Computed values

According to r2SCAN meta-GGA, a wurtz-stannite CdLi₂S₄Si(010) slab (Li₂S₂ termination above S) has a half the trace of the surface stress tensor (tensile positive) of 0.2 N/m.
At the r2SCAN+rVV10 with HSE06 band edges level, O substituting for Sb in ordered In₀.₅Al₀.₅Sb (R3m) (site 3a at 0 0 0.62) shows an emission FWHM at room temperature for electron capture in charge state +1 of 0.20 eV.
According to HSE06 hybrid DFT, Mg substituting for Na in AsCd₂Na₃O₆ (C2/m) (site 4g at 0 0.34 0) (remark: further charges may be stable) has an E(+1/-1) - E_VBM of 2.93 eV and an E_CBM - E(+1/-1) of 0.04 eV.
At the r2SCAN with HSE06 band edges level, Na on Cs's site in Cs2SO4 (Pnma) (site 4c at 0.01 0.25 0.2, in the growth that favours it most) shows a formation energy in the +1 charge state with the Fermi level at the valence band maximum of -0.60 eV, a formation energy in the 0 charge state with the Fermi level at the valence band maximum of 0.54 eV, a formation energy in the -1 charge state with the Fermi level at the valence band maximum of 7.17 eV and a formation energy in the -2 charge state with the Fermi level at the valence band maximum of 14.42 eV.